Compound & Symmetry & System & Functional & Result \\
\hline
MnN & F$\bar{4}$3m, No. 216 & - & r2SCAN & heat of formation -0.44 eV per atom \\
SmTa$_{26}$C$_{27}$ & P$\bar{3}$m1, No. 164 & - & r2SCAN & heat of formation -0.66 eV per atom \\
Al2Te2Se & Cc & (10-1) surface, against: water & r2SCAN+rVV10 & ionization energy (IE) calculated with a semilocal XC functional 6.08 eV; electron affinity at the semilocal level 3.63 eV \\
Mn2Sc2O7 & Fd-3m & (211) surface & r2SCAN & surface energy γ 1.98 J m-2 \\
TlLuCoTeO$_{7}$ & Imma, No. 74 & - & r2SCAN+U & cell volume per atom 12.3 Å3/atom \\
TaVO4 & P21212 & - & HSE06 & computed min. direct gap 2.16 eV; bandgap calculated with spin–orbit coupling (SOC) 2.16 eV \\
Cu5Al & P-62m & element: Al & r2SCAN & specific surface energy of the easiest face in its most favourable termination 1.38 J m-2; work function of the most stable termination of the lowest-energy surface 4.82 eV; top-view Al coverage of the most stable facet 33 % \\
YSc2Ge6SbTe12 & C2/m & - & r2SCAN & heat of formation -0.52 eV per atom \\